Simulation summary

Q: What does HSE06 hybrid DFT give for Cs2 F6 Te1 (space group P3̄m1, No. 164)?
A: The calculated band gap is 5.12 eV.

Q: What does HSE06 hybrid DFT give for Hf1 K2 N4 U1 (space group P2/m, No. 10)?
A: The calculated band gap is 2.30 eV.

Task: estimate the HSE06 hybrid DFT result for Cl8 Fe2 Fr1 (space group C2/m, No. 12).
Answer: calculated band gap 0.00 eV

Task: estimate the r2SCAN+rVV10 result for Be1 Cs1 Sc1 Se3 (space group Cmcm, No. 63).
Answer: calculated band gap 1.95 eV

Q: What does HSE06 hybrid DFT give for Cu3 P1 S1 Se3 (space group Cm, No. 8)?
A: The calculated band gap is 1.13 eV.

Q: What does r2SCAN+rVV10 give for C₂₄H₂₆N₄ (space group P1̄, No. 2)?
A: The calculated band gap is 2.67 eV.

Task: estimate the HSE06 hybrid DFT result for weberite-type Ag₂Te₂O₇.
Answer: calculated band gap 0.67 eV

Task: estimate the r2SCAN+rVV10 result for Cs3LaAc2S6 (space group C2/m).
Answer: calculated band gap 2.89 eV

Task: estimate the HSE06 hybrid DFT result for Ca3 Cr1 N8 Ta3 (space group R3̄m, No. 166).
Answer: calculated band gap 1.17 eV

Task: estimate the r2SCAN meta-GGA result for ScV4Mn5 (space group P4/mmm).
Answer: calculated band gap 0.00 eV

Q: What does HSE06 hybrid DFT give for Mn1 Sb1 Se2 (space group P2₁/m, No. 11)?
A: The calculated band gap is 0.00 eV.

Q: What does HSE06 hybrid DFT give for Bi4 Pd3 Pt1 Sr2 (space group P4̄m2, No. 115)?
A: The calculated band gap is 0.00 eV.

Task: estimate the r2SCAN meta-GGA result for Ca1 Zn3 (space group R3̄m, No. 166).
Answer: calculated band gap 0.00 eV

Q: What does HSE06 hybrid DFT give for Pa2 Ra1 S5 (space group I4/mcm, No. 140)?
A: The calculated band gap is 0.70 eV.

Q: What does r2SCAN+rVV10 give for CsBiBeS3 (space group P21/m)?
A: The calculated band gap is 2.18 eV.

Task: estimate the HSE06 hybrid DFT result for As1 Cd1 Ga1 S1 (space group R3m, No. 160).
Answer: calculated band gap 1.40 eV